Calculated properties

When TiNbZrN3 (P6322) is calculated with MACE-MPA-0 (machine-learned potential), the ΔHf is -1.27 eV atom⁻¹.